Calculated properties

bare Ag(111) surface, ordered monolayer of the alkyne C8H6 (R-C≡CH → RCC* + ½ H2, R = phenyl), 4.63 molecules per nm², 2 per cell by rev-vdW-DF2 (remark: this kind of calculation missed its lab check) -> ML thickness (top atom of uncoated substrate to top atom of film, leaving out H) 6.8 Å
bare α-Al2O3(1-102), ordered monolayer of the alcohol C18H38O (R-OH → RO* + H*, R = octadecyl, H* on a surface anion), 4.11 molecules per nm², 1 per cell by rev-vdW-DF2 (remark: this kind of calculation missed its lab check) -> ML thickness (top atom of uncoated substrate to top atom of film, leaving out H) 17.4 Å
bare rutile TiO2(110), ordered monolayer of the phosphonic acid C2H7O3P (R-PO(OH)2 → RPO3H* + H*, R = ethyl, H* on a surface anion), 5.23 molecules per nm², 2 per cell by rev-vdW-DF2 (remark: this kind of calculation missed its lab check; sensitive to the slab's thickness; not every molecule is bonded to the surface; a proton has passed between the heads, so the equation gives their average form) -> ML thickness (top atom of uncoated substrate to top atom of film, leaving out H) 4.8 Å